First-principles data

r²SCAN run on GdSc₅TeO₁₂ in P1 finished: energy of formation = -3.32 eV per atom
GGA-PBEsol run on niobium diarsenide in C2/m, ε_biax = +3% in the (100) plane, all other strains zero finished: lowest optical phonon at the zone centre (negative if imaginary) = 119.5 cm⁻¹
TM run on MnS2 in R-3m finished: largest spin moment on one atom = 2.956 μB [lab value: MnS2 (pyrite, Pa-3): ordered moment = 5 μB (for Mn)]
MN12-L run on Ta2SiGe in Amm2 finished: density of states within about 0.2 eV of the Fermi level = 0.580 states/eV per atom
GGA-PBEsol run on TiV₂Co₆Sn₃ in Immm, P = 16 GPa finished: lowest optical phonon at the zone centre (negative if imaginary) = 88.14 cm⁻¹
TM run on K3Sc3Se2STe3 in Cm finished: energy of formation = -1.51 eV per atom
LDA run on Ag₂HgSiTeSe₃ in Pmn2₁ (remark: doubtful: it includes the strain energy of another functional's geometry) finished: energy of mixing from Ag2HgSiTe4 and Ag2HgSiSe4 in the Pmn21 structure = 12.47 meV/atom
SOGGA run on Pd₄Ni in C2/m finished: density of states within about 0.4 eV of the Fermi level = 1.505 states/eV per atom, spin polarisation near the Fermi level = -34.39 %, largest spin moment on one atom = 0.908 μB